Simulation summary

HSE06+SOC gives p-type carriers in CdSnGeAsP [#1] a maximum S²σ/τ at 300 K of 6.1 ×10¹⁰ W/(m K² s), a maximum S²σ/τ at 600 K of 22 ×10¹⁰ W/(m K² s) and a maximum S²σ/τ at 900 K of 42 ×10¹⁰ W/(m K² s). r2SCAN gives NaNd2IrO6 [P21/c] (at 600 K) a κ_L along a of 1.6 W m-1 K-1, a κ_L,b of 1.9 W m-1 K-1 and a lattice thermal conductivity along the c axis of 1.6 W m-1 K-1. r2SCAN gives Ag2PbGeS4 [#40] (remark: signs depend on the cell's orientation) an ionic contribution to the electro-optic coefficient r51 of 14.1 pm/V, an ionic contribution to the electro-optic coefficient r33 of 9.74 pm/V, an ionic contribution to the electro-optic coefficient r13 of 3.73 pm/V, an ionic contribution to the electro-optic coefficient r23 of 3.69 pm/V and an ionic contribution to the electro-optic coefficient r42 of -0.83 pm/V. r2SCAN gives Sr7CaPt2O12 [R32] (at 600 K) a κ_L along a of 2.0 W m-1 K-1, a κ_L,b of 2.0 W m-1 K-1 and a lattice thermal conductivity along the c axis of 2.5 W m-1 K-1. r2SCAN predicts that PbBAsO5 [#144] has a powder d_eff of 1.10 pm/V, a maximum SHG coefficient d for parallel pump and harmonic polarizations of 1.56 pm/V and a Miller coefficient of 0.056 pm/V. r2SCAN+rVV10 predicts that In3TeSe3 [#148] (calculated at 300 K) (remark: metallic, and in good metals electrons carry most of the heat; the lattice part leaves out scattering by electrons, so may be too high) has a phonon thermal conductivity of 1.3 W m-1 K-1, a phonon thermal conductivity of the isotopically pure crystal of 1.3 W m-1 K-1, a polycrystalline lattice thermal conductivity (100 nm grain size) of 0.89 W m-1 K-1, a phonon thermal diffusivity D_ph of 0.96 mm²/s, a C_V of 1.36 MJ/(m³ K) and a specific-heat-weighted anharmonic phonon linewidth in percent of frequency of 3.1. r2SCAN predicts that Zn4BeS5 [#119] (calculated at 300 K) has a lattice contribution to the thermal conductivity along a within one grain of size 100 nm of 8.5 W m-1 K-1, a κ_L along b in a single 100 nm grain of 8.5 W m-1 K-1 and a lattice contribution to the thermal conductivity along c within one grain of size 100 nm of 4.1 W m-1 K-1. r2SCAN predicts that Li6Gd(BO3)3 [#14] has a u_rms(B) along a at 298 K of 0.080 angstrom, an rms vibrational amplitude of B in the b direction at 298 K of 0.078 angstrom, an rms vibrational amplitude of boron in the c direction at 298 K of 0.087 angstrom, a u_rms(O) along a at 298 K of 0.094 angstrom, an rms vibrational amplitude of O in the b direction at 298 K of 0.090 angstrom and an rms vibrational amplitude of oxygen in the c direction at 298 K of 0.109 angstrom. HSE06+SOC predicts that electron carriers in ordered ZnSnSb1.5P0.5 [#5] has a 900 K Seebeck coefficient when doped to 1e+18 carriers per cubic centimeter of -312 uV/K, a 900 K Seebeck coefficient when doped to 1e+19 carriers per cubic centimeter of -334 uV/K, a 900 K Seebeck coefficient when doped to 1e+20 carriers per cubic centimeter of -182 uV/K and a 900 K Seebeck coefficient when doped to 1e+21 carriers per cubic centimeter of -92 uV/K. r2SCAN+U and HSE06 predicts that Ca2MnO4 [#139] has a wavenumber of the most intense infrared band of 634 cm^-1, an integrated IR intensity (strongest peak) of 3640 km/mol, a ΣI_IR of 9663 km/mol and a max. polar LO freq. of 868 cm^-1. r2SCAN gives TmPO4 [#141] (calculated at 300 K) an ω at 50% κ_ph accumulation (100 nm grains) of 88 cm^-1 and an ω at 90% κ_ph accumulation (100 nm grains) of 205 cm^-1. r2SCAN+SOC gives p-type carriers in x-Ca2SiO4 (remark: The holes are so heavy that they may hop rather than move in bands, which the calculation assumes) a 900 K Seebeck coefficient when doped to 1e+18 carriers per cubic centimeter of 848 uV/K, a 900 K Seebeck coefficient when doped to 1e+19 carriers per cubic centimeter of 649 uV/K, a 900 K Seebeck coefficient when doped to 1e+20 carriers per cubic centimeter of 451 uV/K and a 900 K Seebeck coefficient when doped to 1e+21 carriers per cubic centimeter of 252 uV/K. r2SCAN+SOC predicts that electrons in ilmenite-type LiAsO3 [R-3] has a 900 K Seebeck coefficient when doped to 1e+18 carriers per cubic centimeter of -566 uV/K, a 900 K Seebeck coefficient when doped to 1e+19 carriers per cubic centimeter of -369 uV/K, a 900 K Seebeck coefficient when doped to 1e+20 carriers per cubic centimeter of -183 uV/K and a 900 K Seebeck coefficient when doped to 1e+21 carriers per cubic centimeter of -57 uV/K. r2SCAN predicts that TiNbMo [P3m1] has a free-carrier plasma frequency of 5.1 eV, an RMS Fermi speed of 0.38 ×10⁶ m/s, a spin-summed density of states at the Fermi energy of 1.16 per eV per atom, a λ_e-ph of 0.78, a transport electron-phonon coupling constant of 0.72 and a median phonon energy weighted by α_tr²F(ω)/ω of 20 meV. r2SCAN gives GaAlO3 [Pna21] (at 600 K) a phonon thermal conductivity of 2.7 W m-1 K-1, a phonon thermal conductivity of the isotopically pure crystal of 2.7 W m-1 K-1, a polycrystalline lattice thermal conductivity (100 nm grain size) of 2.5 W m-1 K-1, a phonon thermal diffusivity D_ph of 0.70 mm²/s, a C_V of 3.87 MJ/(m³ K) and a specific-heat-weighted anharmonic phonon linewidth in percent of frequency of 3.8. r2SCAN+U and HSE06 predicts that MgTi2VO6 [#146] (remark: signs depend on the cell's orientation) has a piezoelectric strain coefficient d11 of 1.5 pC/N, a piezoelectric strain coefficient d14 of 0.6 pC/N, a piezoelectric strain coefficient d15 of 29.5 pC/N, a piezoelectric strain coefficient d22 of 4.9 pC/N, a piezoelectric strain coefficient d31 of 0.4 pC/N and a piezoelectric strain coefficient d33 of 6.0 pC/N. r2SCAN+U predicts that MgNi2O4 [#141] (calculated at 600 K) has a phonon thermal conductivity of 10 W m-1 K-1, a phonon thermal conductivity of the isotopically pure crystal of 10 W m-1 K-1, a polycrystalline lattice thermal conductivity (100 nm grain size) of 7.2 W m-1 K-1, a phonon thermal diffusivity D_ph of 2.7 mm²/s, a C_V of 3.81 MJ/(m³ K) and a specific-heat-weighted anharmonic phonon linewidth in percent of frequency of 2.1. r2SCAN predicts that Y4PSe2S [P2/m] has a free-carrier plasma frequency of 4.0 eV, an RMS Fermi speed of 0.64 ×10⁶ m/s, a spin-summed density of states at the Fermi energy of 0.34 per eV per atom, a λ_e-ph of 0.34, a transport electron-phonon coupling constant of 0.39 and a median phonon energy weighted by α_tr²F(ω)/ω of 16 meV. r2SCAN+rVV10 predicts that AgAlGeSe4 [#82] (calculated at 600 K) has a phonon thermal conductivity of 1.1 W m-1 K-1, a phonon thermal conductivity of the isotopically pure crystal of 1.1 W m-1 K-1, a polycrystalline lattice thermal conductivity (100 nm grain size) of 0.78 W m-1 K-1, a phonon thermal diffusivity D_ph of 0.65 mm²/s, a C_V of 1.64 MJ/(m³ K) and a specific-heat-weighted anharmonic phonon linewidth in percent of frequency of 4.6. r2SCAN and HSE06 predicts that IrF4 [#43] has a wavenumber of the most intense infrared band of 518 cm^-1, an integrated IR intensity (strongest peak) of 374 km/mol, a ΣI_IR of 1116 km/mol and a max. polar LO freq. of 713 cm^-1. r2SCAN gives MnInAlS4 [I-4] (at 600 K) a third-order anharmonic force in classically sampled thermal configurations as a percent of the harmonic force of 26, a four-phonon percentage of the total scattering rate of heat-carrying phonons of 15 and an off-diagonal contribution to lattice thermal conductivity in percent of 3. r2SCAN+rVV10 predicts that MnPt3O8 [R-3m] (at 300 K) has an ω at 50% κ_ph accumulation of 85 cm^-1 and an ω at 90% κ_ph accumulation of 176 cm^-1. HSE06+SOC gives p-type carriers in SrAl2Sb2 [#166] a 300 K Seebeck coefficient when doped to 1e+18 carriers per cubic centimeter of 285 uV/K, a 300 K Seebeck coefficient when doped to 1e+19 carriers per cubic centimeter of 117 uV/K and a 300 K Seebeck coefficient when doped to 1e+20 carriers per cubic centimeter of 36 uV/K. r2SCAN gives YGeF7 [#14] (calculated at 300 K) a third-order anharmonic force in classically sampled thermal configurations as a percent of the harmonic force of 16, a four-phonon percentage of the total scattering rate of heat-carrying phonons of 9 and an off-diagonal contribution to lattice thermal conductivity in percent of 15.